DFT results

Ba2Ag3InSb4 (P-4m2, no. 115) | r²SCAN+rVV10 | ε_1 at 633 nm 8.0 | ε″(633 nm) 14
NiRu3As6P2 (P2/m, no. 10) | r²SCAN | plasma frequency 2.48 eV | Fermi-surface rms average of v_F 3.06 ×10⁵ m/s | interconnect figure of merit ρλ 29.4 ×10⁻¹⁶ Ω m² | min. plasma freq. 1.59 eV | plasma frequency along the direction where it is highest 3.32 eV | ρ_0λ along the best axis 19.9 ×10⁻¹⁶ Ω m²
Cs2MnTe3 (Cmcm, no. 63) | r²SCAN+rVV10 | nearest-neighbour bond length d(Mn–Te) 2.62 angstrom | nearest-neighbour bond length d(Cs–Te) 3.79 angstrom
Ti2NbZn (I4/mmm, no. 139) | r²SCAN | site-projected magnetic moment of Ti 0.32 Bohr magnetons | site-projected magnetic moment of Nb -0.13 Bohr magnetons
skutterudite YRu4P12 | r²SCAN | electric field gradient asymmetry η at the phosphorus nucleus 0.60
Nb8In (I4/mmm) | r²SCAN | unscreened Drude plasma frequency ħω_p 4.47 eV | minimum unscreened ħω_p over polarizations 3.47 eV | energy of the lowest-lying plasmon 11.20 eV | Q_LSP (−ε′/ε″) at 633 nm 0.33 | solar absorptance of an opaque sample 34 % | visible transmittance T_vis at a film thickness of 10 nm 20 %
Ba2PdCu3Sb4 (P-4m2, no. 115) | r²SCAN | ε_2^inter(3 eV) 13 | ε_2^inter(5 eV) 7.3
Ba2N (P-3m1, no. 164) | r²SCAN+rVV10 | average atomic basin volume of barium from Bader analysis 40.4 Å3 | average atomic basin volume of nitrogen from Bader analysis 19.6 Å3
Cu3GaAl2Se6 (C2, no. 5) | r²SCAN | elastic modulus c46 0.0 GPa
Rb2Sc2Bi2S (I4/mmm) | r²SCAN+rVV10 | density of electronic states at ε_F 0.19 per eV per atom
SrLaMnSnO6 (P1, no. 1) | r²SCAN+U shifted to the HSE06 gap | calculated absorption onset energy minus bandgap 0.46 eV | energy at which direct absorption first reaches 10 per micrometre 2.90 eV | direct absorption coefficient at 589 nm 0.00 per μm | maximum theoretical PV efficiency for a 0.5-micrometer-thick absorber (direct absorption only) 7.2 %
Hg2Ga2Br7 (Cm, no. 8) | r²SCAN+rVV10 | total magnetic moment per atom 0.04 μ_B/atom
C16H14N4S2 (Pc, no. 7) | r²SCAN+rVV10 | number of electrons in occupied 2p states per C atom 2.7 | occupied C 2p band center relative to the valence band maximum -4.95 eV | number of electrons in occupied 1s states per H atom 0.7 | occupied H 1s band center relative to the valence band maximum -5.73 eV | number of electrons in occupied 2p states per N atom 3.6 | occupied N 2p band center relative to the valence band maximum -3.66 eV
NbPdAu (Pnma, no. 62) | r²SCAN | volume-specific absorption cross-section σ_abs/V of a small sphere in H₂O (400–700 nm) 13 μm²/μm³ | volume-specific absorption cross-section σ_abs/V of a small sphere in H₂O (700–1350 nm) 3.8 μm²/μm³
Sc6CrBi2 (P-62m, no. 189) | r²SCAN (remark: metallic, and in good metals electrons carry most of the heat) | K/μ 1.49 | longitudinal sound velocity 4.62 km/s | S-wave velocity V_S 2.75 km/s | Debye sound velocity v_D 3.05 km/s | Debye temperature θ_D 315 K | minimum lattice thermal conductivity κ_min 0.68 W m⁻¹ K⁻¹
HfTiCu (P4/mmm, no. 123) | r²SCAN | bulk modulus B 129 GPa
SrAgW2O8 (P-1, no. 2) | r²SCAN | nearest-neighbour bond length d(W–O) 1.75 angstrom | nearest-neighbour bond length d(Ag–O) 2.10 angstrom | nearest-neighbour bond length d(Sr–O) 2.45 angstrom
MgGa2O4 (P4_122, no. 91) | r²SCAN | average QTAIM charge of Mg 1.75 e | average QTAIM charge of Ga 1.97 e | average QTAIM charge of O -1.42 e
La3Sb2S (Fddd, no. 70) | r²SCAN+rVV10 | density of states at the Fermi level with spin-orbit coupling 0.34 per eV per atom
La2YAg5 (I4/mmm) | r²SCAN | average QTAIM charge of La 1.31 e | average QTAIM charge of Y 1.67 e | average QTAIM charge of Ag -0.86 e
KNaMnO2 (Cccm) | r²SCAN+U | bulk modulus B 57 GPa
Li3WO4 (P-1) | HSE06 | calculated min. direct gap 2.11 eV | calculated band gap including spin-orbit coupling 1.99 eV
Tl2Y2TiS6 (C2/m, no. 12) | HSE06 | calculated band gap E_g 1.47 eV
Y5Ir2Au (I4/mcm) | r²SCAN | density of electronic states at ε_F 0.61 per eV per atom
Ni3Ir2Pt2 (C2/m, no. 12) | r²SCAN | d ln μ/d ln V of the magnetic moment μ 2.74 | incompressibility K 250 GPa
TiCo3H (Pm-3m, no. 221) | r²SCAN | electric field gradient V_zz at Ti 0.00 ×10²¹ V/m² | electric field gradient V_zz at Co -1.07 ×10²¹ V/m² | electric field gradient asymmetry η at the cobalt nucleus 0.00 | absolute value of eQV_zz/h at the cobalt nucleus 10.9 MHz | highest NQR transition frequency for Co 2.34 MHz | electric field gradient V_zz at H 0.00 ×10²¹ V/m²
ZrIr3B4 (P63/m) | r²SCAN | λ at the reflectance dip 460 nm | reflectance at the local minimum of the reflection spectrum 45 %
Y2Pt4Ga3Si (P-4m2, no. 115) | r²SCAN | unscreened Drude plasma frequency ħω_p 3.92 eV | minimum unscreened ħω_p over polarizations 2.10 eV | energy of the lowest-lying plasmon 15.94 eV | Q_LSP (−ε′/ε″) at 633 nm 0.48 | solar absorptance of an opaque sample 39 % | visible transmittance T_vis at a film thickness of 10 nm 35 %
rock-salt LaN (Fm-3m) | r²SCAN | nearest-neighbour bond length d(La–N) 2.65 angstrom
V7Al (Cmmm, no. 65) | r²SCAN | average QTAIM charge of V 0.05 e | average QTAIM charge of Al -0.35 e
LaNiCu2 (R3m, no. 160) | r²SCAN | electric field gradient V_zz at La -9.70 ×10²¹ V/m² | electric field gradient asymmetry η at the lanthanum nucleus 0.00 | absolute value of eQV_zz/h at the lanthanum nucleus 48.3 MHz | highest NQR transition frequency for La 10.4 MHz | electric field gradient V_zz at Ni 5.04 ×10²¹ V/m² | electric field gradient asymmetry η at the nickel nucleus 0.00
Nd2Al3Ge4 (Cmce) | r²SCAN | bulk modulus B 78 GPa